Computed values

| Compound | Space group | Functional | Result |
|---|---|---|---|
| tetragonal BaAu2AlSn | P4/nmm | TM | average volume per atom 23.7 Å³/atom |
| orthorhombic CeFeGe2 | Cmcm | GGA-PBEsol | enthalpy of formation -0.55 eV per atom |